At the PBEsol ΔSCF on r²SCAN+rVV10 geometries level, a P atom (in C2H6O3P; bonded to 3 O, and to O of the surface) of the adsorbed product of the step O-H* + PO(OMe)3 → O-PO(OMe)2* + MeOH on α-cristobalite SiO2(101) with 4.9 Q³ silanols/nm² (coverage = 0.61/nm2) (remark: its lab check passed, but had no case like this; the product may have lower forms) shows a binding energy E_b of the phosphorus 2p3/2 level with respect to the vacuum level of the surface without adsorbates (calibrated to one measured line) of 139.92 eV.